Tl2SrNpS4 (P2/m)
functional: r2SCAN+rVV10
calculated least direct gap: 1.03 eV
calculated band gap with spin-orbit coupling: 0.59 eV

Y4PtS3 (Cmmm)
functional: r2SCAN
resistivity times mean free path along worst axis: 29.9 ×10⁻¹⁶ Ω m²